Calculated properties

| crystal | symmetry | case | method | remark | CBM depth below vacuum [eV] |
|---|---|---|---|---|---|
| (100)-oriented VO₂ surface | I4/m, no. 87 | 15.0 Å thick | HSE06 | doubtful | 6.20 |
| (100)-oriented HgSe surface | Pmn2₁, no. 31 | 15.8 Å thick | PBEsol+D3(BJ) | - | 4.82 |
| (112̄0)-oriented Cs₂PtF₆ surface | P3̄m1, no. 164 | 12.4 Å thick | HSE06 | - | 3.03 |
| In₂Ga₂S₃Se | - | two-dimensional crystal | PBEsol+D3 | doubtful | 4.26 |
| (112̄0)-oriented CdZn₂STe₂ surface | P3m1, no. 156 | 6.4 Å thick | PBEsol+D3(BJ) | - | 3.62 |
| 4H-CdBr₂ | - | two-dimensional crystal, 2 monolayers | rVV10 | - | 4.59 |
| (100)-oriented Ga₆PAs₅ surface | C2, no. 5 | 17.9 Å thick | HSE06 | - | 3.85 |
| Ga₂SeS | P3̄m1, no. 164 | two-dimensional crystal, 2 monolayers | HSE06@PBE | - | 3.64 |
| (112̄0)-oriented Ca₂AsI surface | R3̄m, no. 166 | 6.5 Å thick | HSE06 | - | 2.65 |
| In2Al3P4Sb | R3m | (11-20) surface, 8.2 Å film | PBEsol | - | 4.22 |
| Pt3TeSe5 | - | sheet | r2SCAN | doubtful | 4.47 |
| (110)-oriented Ba₂CdAsBi surface | Cmc2₁, no. 36 | 9.1 Å thick | r2SCAN | - | 1.85 |
| (100)-oriented CdHg₂SeO₆ surface | P1̄, no. 2 | 11.9 Å thick | mBEEF | - | 5.63 |
| (001)-oriented RbAgS₃ surface | C2/c, no. 15 | 7.0 Å thick | HSE06 | - | 2.17 |
| (101)-oriented Ti₆CSb₂ surface | Fm3̄m, no. 225 | 4.8 Å thick | HISS | doubtful | 3.92 |
| KBaHgSb | F-43m | (110) surface, 14.4 Å film | PBEsol | - | 2.35 |
| (100)-oriented KLiS surface | P4/nmm, no. 129 | 12.8 Å thick | HSE06 | - | 1.31 |
| (010)-oriented CuAlSSe surface | Cc, no. 9 | 7.6 Å thick | PBEsol | - | 3.95 |
| In₄Ga₂Te₃Se₃ | Cm, no. 8 | two-dimensional crystal, 1-layer slab | rVV10 | doubtful | 4.47 |
| Cd3ZnS3Te | R3m | (11-20) surface, 12.4 Å film | TASK | - | 3.71 |
| RbNiBr3 | P63/mmc | (11-20) surface, 7.2 Å film | HSEsol | not the ground state | 3.42 |
| (112̄0)-oriented Pb₂SnSTe₂ surface | P3m1, no. 156 | 6.6 Å thick | r²SCAN+rVV10+SOC | - | 4.08 |
| (100)-oriented In₄AlP₅ surface | I4̄m2, no. 119 | 4.1 Å thick | r2SCAN | - | 3.55 |
| α-MgCl₂ | - | two-dimensional crystal, 2 monolayers | HLE16 | - | 2.57 |
| (010)-oriented In₂PAs surface | Cm, no. 8 | 4.2 Å thick | LDA | - | 3.68 |
| (112̄0)-oriented MgTiN₂ surface | R3̄m, no. 166 | 13.5 Å thick | r²SCAN+D3(BJ)-ATM | - | 3.27 |
| TiSn₂S₆ | P3̄1m, no. 162 | two-dimensional crystal, 2 monolayers | rev-vdW-DF2 | - | 6.40 |
| Ca2CdAsBi | Cmc21 | (010) surface, 8.1 Å film | r2SCAN | - | 2.19 |
| (100)-oriented HgZnSe₂ surface | Pna2₁, no. 33 | 14.3 Å thick | HLE16 | - | 5.53 |
| (112̄0)-oriented LuBiO₃ surface | R3c, no. 161 | 5.9 Å thick | PBEsol | - | 2.08 |
| ScBi3O6 | P21/c | (010) surface, 9.2 Å film | PBEsol | - | 3.21 |
| CoPS3 | C2/m | sheet, 2 layers | LDA | - | 5.09 |